Simulation summary

Within DFT-r2SCAN, an O atom (neighbours In at 2.13 Å (which has 5 O), In at 2.16 Å (5 O), In at 2.23 Å (6 O), In at 2.27 Å (6 O); 2.84 Å from the defect) at an O vacancy (charge 0; the missing O was bonded to 1 In, 1 Ga and 1 Zn; nearest metals Ga at 1.7 Å, Zn at 1.7 Å, In at 2.2 Å, In at 3.0 Å and Zn at 3.3 Å) in amorphous mixed oxide of indium, gallium and zinc in the atomic proportions 2:1:3 (remark: not checked against measurements; a learned potential made the glass; with the core hole its sign may differ) is found to have an initial-state chemical shift of the O 1s binding energy from its mean in the defect-free film of 0.28 eV and an initial-state O 1s core-level binding energy shift relative to the same atom in the defect-free structure of 0.26 eV. the acid dissociation [Mg(C2H6O7P2)(H2O)4] ⇌ [Mg(C2H5O7P2)(H2O)4]⁻ + H⁺ in water (ligand, in any protonation state: 1-hydroxyethane-1,1-diphosphonate) was studied in ωB97M-V/C-PCM//B3LYP-D4 with no outer waters and a literature proton hydration energy (remark: the same calculation in ωB97M-V/SMD missed its lab check), where its acid dissociation exponent at 25 °C equals 6.5. Within r²SCAN with a full core hole, an O atom (neighbours Ga at 1.92 Å (which has 5 O), In at 2.12 Å (6 O), In at 2.17 Å (5 O)) in amorphous indium gallium oxide with an atomic In:Ga ratio of 2:1 (defect-free, quenched sample 7, 1 eV broadening, energy scale calibrated to ZnO's measured peak) (remark: such values missed their lab check; a learned potential made the glass) is found to have a photon energy at which the O K-edge absorption cross section first reaches 0.25 Mb of 531.32 eV, an O K-edge XAS centroid (528–548 eV) of 538.60 eV, a 1st peak energy in O K-XANES (of 4 peaks) of 533.5 eV, an O K-edge photoabsorption peak location (no. 2 of 4) of 536.7 eV, a photon energy at the 3rd of 4 O K-edge absorption maxima of 540.7 eV and an E_peak (O K-edge XAS, peak 4 of 4) of 546.8 eV. A Ga atom (bonded to 4 O at 1.81 to 1.87 Å) in amorphous Ga-Zn oxide (Ga:Zn = 5:1) (defect-free, quenched sample 4) was studied in DFT-r2SCAN (remark: such values missed their lab check; a learned potential made the glass), where its C_Q (e²qQ/h) of ⁷¹Ga equals 13.1 MHz and its asymmetry parameter of the nuclear quadrupole interaction equals 0.51. Within DD-r²SCAN, the (H(i)–F(O)) defect complex in sapphire (alumina) (net spin 1 μB at charge -1 and 0 μB at charge -2, in a metastable form at charge -1) (remark: one charge is never the lowest (negative U); it has rearranged away from the named sites; such barriers missed their lab check, and real ones can be far lower) is found to have an electron capture barrier Eb (classical, CCD, initial charge state q = -1) of 0.03 eV and a Marcus electron-capture barrier, q = -1 of 0.02 eV. a shorted FeCAP made of (001)-oriented Pca21 Hf0.5Zr0.5O2 and (111)-oriented, titanium-terminated TiN electrodes (8 cation planes thick, ordered alloy, rock-salt TiN strained to fit the film, abrupt single-domain model, polarization counted from cubic fluorite, with 1/2 O removed and 1/2 F added for each outermost cation at its top interface) was studied in LDA on r²SCAN+rVV10 geometries (remark: not checked against measurements; such voltages were far off in lab checks, mostly with the wrong sign), where its built-in voltage Vbi (top minus bottom electron barrier, D = 0) equals 0.18 V. Within r²SCAN+rVV10, the band of the Si-N stretch of NH2 bonded to Hf and Si (3 modes per cell) at the reacting site after the step N-H* + HfI4 → N-HfI3* + HI on NH2/NH-terminated β-Si3N4(0001) (6.0 NH2 nm⁻², 6.0 NH nm⁻²) (1.5 nm² cell) (remark: the product may have lower forms) is found to have a d_avg of the bonds involved in the stretching mode of 1.757 Å, a Cartesian interatomic force constant along the bond of 16.5 eV/Å² and a portion of the band attributable to the stated motion of 50 %. Within r²SCAN+rVV10, CF2 adsorbed on bare 4H-SiC(11-20) (coverage 0.93 per nm², intact) (remark: at best metastable, as a reacted form is lower in r2SCAN+rVV10) is found to have a surface deformation energy of 1.11 eV, an adsorbate contribution to the deformation energy of 0.21 eV, an interaction energy of the deformed adsorbate and surface of -4.45 eV, a non-local van der Waals contribution to the adsorption energy of -0.21 eV, an adsorption ΔZPE of 0.10 eV and a highest harmonic vibrational frequency of the adsorbate of 1060 cm⁻¹. interstitial carbon near the 4H-SiC(11-20)/SiO2 interface (4.6 Å into the amorphous SiO2 from interface 2, bonded to 1 O + 1 Si at charge +2, bonded to 1 O + 2 Si at charge -2) was studied in DFT-HSE06 (remark: one site in one model; includes a wider rearrangement of the stack; its rebonding leaves an atom further out short of a bond; not converged with the cell's size; this method missed its lab check), where its +2/0 trap level above the valence band edge of 4H-SiC equals 1.00 eV, its +2/0 defect level measured down from the conduction-band bottom of 4H-SiC equals 2.14 eV, its defect level (+2/0) above EV of a-SiO2 equals 3.20 eV and its CTL (+2/0) depth below the a-SiO2 CBM equals 4.27 eV. A surface Ga atom (bonded to 4 O, and to N of the adsorbate; 0.8 Å below the adsorbate-free surface's top heavy atom) beside intact adsorbed Hf(NEtMe)4 on amorphous InGaZnO4 with 6.9 OH per nm² (coverage 0.43 per nm²) was studied in r²SCAN ΔSCF on r²SCAN+rVV10 geometries (remark: its lab check passed, but had no case like this; one small patch, and a learned potential made the glass; the surface is metastable, as it has a lower form; at best metastable, as a reacted form is lower), where its Ga 2p3/2 relative binding energy (substrate line set to zero) equals 0.05 eV, its initial-state contribution to the substrate-referenced gallium 2p3/2 binding-energy shift equals -0.19 eV and its Ga 2p3/2 XPS shift due to final-state effects, measured from the substrate's own peak equals 0.24 eV. the reactant-side complex in the gas-phase protolytic ligand exchange IrCl3 + (CH3)3CNH2 → Ir((CH3)3CNH)Cl2 + HCl (triplet) was studied in ωB97X-D3(BJ), where its H-Cl internuclear distance for the bond formed in going from reactants to products equals 2.70 Å and its Mayer bond order of the new H–Cl bond made by the reaction equals 0.03. Within RPBE, a Cl adatom on Al(110) (remark: not checked against measurements) is found to have an adsorption energy referenced to the isolated gas-phase atom (negative if bound) of -3.631 eV. Within rev-vdW-DF2, *Mo(NH3)I3 → *MoI3 + *NH3 on β-Mo2N(001) (Mo/N-terminated) (remark: this method missed its lab check; close to its periodic image, so may depend on the cell's size; no saddle, as the path falls straight to the products; further bonds break past the saddle) is found to have a top of the proposed energy profile, referenced to the adsorbed reactant of 0.20 eV. the gas-phase dissociation Ta(NMe2)2⁺ → Ta(NMe2) + NMe2⁺ (rearranged) was studied in ωB97M-V//ωB97X-D3(BJ) (remark: not checked against measurements; a ground state's spin is unsure; spin-contaminated), where its 0 K dissociation energy equals 3.86 eV. Within harmonic transition-state theory on rev-vdW-DF2, the conversion of surface-bound HCHO to surface-bound CH2 and one O adatom on Rh(111) with acac preadsorbed at an areal density of 1.9 nm⁻² (1.57 nm² cell, acac: acetylacetonate) (remark: this method missed its lab check on clean surfaces' barriers; any barrier to entering the layer is left out) is found to have a log10(reaction probability per collision from the gas) at 300 °C, site blocking by the layer ignored of -4.2. a RuAl(110)/FE-Hf0.5Zr0.5O2(001) (Pca2_1)/RuAl(110) junction at zero bias (short circuit) (8 cation planes thick, ordered alloy, CsCl-type RuAl strained to fit the film, abrupt single-domain model, polarization counted from cubic fluorite, with 1/2 O removed and 1/2 F added for each outermost cation at its top interface) was studied in r²SCAN+rVV10 (remark: not checked against measurements; such voltages were far off in lab checks, mostly with the wrong sign), where its built-in voltage Vbi (top minus bottom electron barrier, D = 0) equals 0.18 V. An O atom (bonded to 1 H at 0.99 Å, 1 Zn at 1.97 Å and 1 In at 2.16 Å; bonded to the added H; 6.3 Å into the amorphous InGaZn4O7 from the interface) at N on O's site with added H (charge +3; spin moment 1 μB; 5.8 Å into the amorphous InGaZn4O7 from the interface) in a stack of all-amorphous Al2O3-on-InGaZn4O7 stack was studied in r²SCAN ΔSCF on HSE06 geometries (remark: atoms' shifts narrowly missed their lab check; one small model of the interface; the mean of any spin-split line; includes a wider rearrangement of the stack; atoms move off their sites), where its defect-induced shift in the O 1s binding energy of the same atom equals 2.14 eV. Ta diffusion via vacancies in Ru2Al3 (#139) (starting from Ta on Ru's site and a vacancy of Ru, whose lowest pair has Ta moved to Al's site) was studied in RPBE on r²SCAN geometries (remark: not checked against measurements; an upper bound; activation energies built on it missed their lab check), where its migration barrier within the (001) plane equals 3.10 eV, its upper bound on the 3D migration barrier equals 8.46 eV and its highest transition-state energy among the impurity hops, referenced to the ground-state impurity–vacancy complex equals 1.97 eV. Within LAK on r²SCAN geometries, a Ga atom (bonded to 4 O; 3.75 Å from the defect) at an O vacancy (charge 0; the missing O was bonded to 2 In and 1 Ga; nearest metals Ga at 1.4 Å, In at 2.1 Å, In at 2.5 Å, Ga at 2.9 Å and Ga at 3.3 Å) in amorphous indium gallium oxide with an atomic In:Ga ratio of 1:2 (remark: such values missed their lab check; a learned potential made the glass; the sign means little, as η is near 1) is found to have a C_Q (e²qQ/h) of ⁷¹Ga of 15.3 MHz. Within DFT-HSE06, the (V(Zr)–F(O)) defect complex in zircon (ZrSiO4) (charge 0, spin 1/2, about C1 symmetry, nucleus: Si with 4 O at 1.60 to 1.69 Å, 1.69 Å from the atom with the most spin) (remark: this charge is never the stable one; the isotropic part lacks core polarization) is found to have a weakest principal silicon-29 hyperfine coupling of 30.9 MHz, a middle principal silicon-29 HFC value by magnitude of 33.5 MHz and a ²⁹Si HF tensor principal value Aii (largest in magnitude) of 34.4 MHz. Within transition-state theory on RPBE with r²SCAN+rVV10's prefactor, a single Cu adatom on a pseudomorphic Cu monolayer on Pt(111) (remark: not checked against measurements; the added element's arrangement is assumed; only a scale, as the barrier is under 3 kT) is found to have a single-path hopping rate in the most favourable direction at 25 °C of 1.9e+11 s⁻¹, a single-path hopping rate in the most favourable direction at 100 °C of 3.2e+11 s⁻¹, a single-path hopping rate in the most favourable direction at 250 °C of 5.8e+11 s⁻¹ and a single-path hopping rate in the most favourable direction at 400 °C of 8e+11 s⁻¹. A Si atom (in C4H13N2Si; bonded to H and 2 N, and to Ge of the surface) of the adsorbed product of the step Ge-H* + SiH(NMe2)3 → Ge-SiH(NMe2)2* + HNMe2 on Ge(100)-(2×1), with one H on each dimer atom (coverage 0.78 per nm²) was studied in HSE06 ΔSCF on r²SCAN+rVV10 geometries (remark: its lab check passed, but had no case like this; the product may have lower forms), where its EB(Si 2p3/2) (adsorbate-free surface E_vac = 0, calibrated to one experimental line) equals 105.01 eV. Within PBEsol on HSE06 geometries, Ti on Hf's site next to interstitial H in HfZrO4 (Pc) (polar orthorhombic phase, Hf and Zr in alternate (001) planes, charge -2, spin 1/2, about C1 symmetry, nucleus: O with 2 Zr at 2.10 to 2.22 Å, 1 Ti at 2.14 Å and 1 Hf at 2.25 Å, 2.14 Å from the atom with the most spin) is found to have a Fermi contact hyperfine coupling a_iso of ¹⁷O of 2.64 MHz, an anisotropic ¹⁷O hyperfine coupling constant b (A∥ = a + 2b) of -1.22 MHz, a ¹⁷O NQCC of -1.56 MHz and a net spin within the atom's Voronoi cell of 0.006 electrons. Within DFT-PBEsol, the band of the Si-O stretch of OH bonded to Si (mixed with the bend of OH bonded to Si; motion of the slab's own bonds; the lower in wavenumber of 2 such; 3 modes per cell) at the reacting site before the step O-H* + Hf(MeCp)2Me(OMe) → O-Hf(MeCp)2Me* + MeOH on hydroxylated α-cristobalite SiO2(101) (single silanols, 4.9 OH/nm²) (1.6 nm² cell) (remark: not checked against measurements; rough, from few k-points) is found to have an infrared intensity per cell, sum of the two in-plane polarizations of 430 km/mol. Ca on Ga's site next to F on O's site in beta-Ga2O3 (C2/m) (charge +1, spin 1/2, on the O site with 3 Ga at a mean 1.91 Å and the Ga site with 6 O at a mean 2.00 Å, about C1 symmetry, nucleus: O with 3 Ga at 1.86 to 1.95 Å, 2.78 Å from the atom with the most spin) was studied in r²SCAN on HSE06 geometries (remark: in a test radical the isotropic part was over 25% off the all-electron value), where its Fermi contact hyperfine coupling a_iso of ¹⁷O equals -8.48 MHz and its anisotropic ¹⁷O hyperfine coupling constant b (A∥ = a + 2b) equals -9.79 MHz. The Al vacancy at the Al core of the 30° Shockley partial in AlAs (F-43m) (Burgers vector 1/6⟨112⟩, line along ⟨110⟩, glide plane (111), core structure: glide set, with its core atoms paired along the line, one defect per 16.1 Å of line) was studied in HSE06 on r²SCAN geometries (remark: not checked against measurements), where its equilibrium charge state q at the dislocation core for EF = E_VBM + Eg/2 equals 1 e, its equilibrium charge state q in the bulk for EF = E_VBM + Eg/2 equals -2 e, its (+3/+1) transition level above the bulk valence band maximum for the defect in bulk material equals 0.50 eV, its (+1/-1) transition level above the bulk valence band maximum for the defect in bulk material equals 0.79 eV, its (-1/-2) transition level above the bulk valence band maximum for the defect in bulk material equals 1.03 eV and its (-2/-3) transition level above the bulk valence band maximum for the defect in bulk material equals 1.37 eV. K(Y) in YAl3N4 (#8) (an ordered alloy) was studied in DFT-HSE06 (remark: the host's gap may be too narrow), where its (4+/3+) thermodynamic transition level above the valence band edge equals 0.80 eV, its (4+/3+) thermodynamic transition level below the conduction band edge equals 2.93 eV, its (1-/2-) thermodynamic transition level above the valence band edge equals 1.84 eV and its (1-/2-) thermodynamic transition level below the conduction band edge equals 1.89 eV. Within PBE0-D3(BJ)/SMD//B3LYP-D4, the aqueous cleavage of the Si-Si bond of Si(SiH3)3-SiH3 (a cluster model of silicon) by OH⁻ (3 further explicit waters, etchant at 1 mol/L, associative path) (remark: this method missed its lab check; no saddle was found, so a constrained structure stands in for it; in ωB97M-V/SMD it lies below a neighboring minimum, so is no barrier from that side) is found to have a ΔG(TS2, Si–Si cleavage) vs. separated reactants at 25 °C of 48.5 kJ/mol. Al(C2H5)2(Cp)* ⟶ Al(C2H5)2* + (Cp)* on Al/Co-terminated CoAl (110) was studied in harmonic transition-state theory on rev-vdW-DF2 (remark: this method missed its lab check on barriers; an adsorbate's ring lies on the surface, and has nearly left its metal; the program warned about an electronic state; no saddle was found on the path), where its log10(kf/s⁻¹) at 200 °C equals 9.2, its log10(kf/s⁻¹) at 300 °C equals 10.3 and its log10(kf/s⁻¹) at 400 °C equals 11.1. the reaction AlH3Cl* → AlH3* + Cl* on Al-terminated D023-ZrAl3(110) was studied in optB88-vdW//rev-vdW-DF2 (remark: this method puts whole depositions too far uphill), where its surface reaction energy ΔE, each adsorbate in its own cell equals -0.35 eV. Within HSE06 on r²SCAN geometries, an O atom (bonded to 3 In at 2.04 to 2.09 Å) in amorphous indium gallium oxide with an atomic In:Ga ratio of 3:1 (defect-free, quenched sample 8) (remark: such values missed their lab check; a learned potential made the glass) is found to have an electric quadrupole coupling constant C_Q of the O-17 nucleus of 5.45 MHz. Within DD-r²SCAN, the (V(B)–C(As)) defect complex in c-boron arsenide (in its lowest form at each charge) (remark: the spin is unsure; not checked against measurements) is found to have an acceptor ionization energy (0/1-) of 0.55 eV, a pressure dependence of the (0/-1) level above EV, d(ET − EV)/dP of 2 meV/GPa and a pressure coefficient of the energy separation from the (0/-1) level up to the CBM of -8 meV/GPa.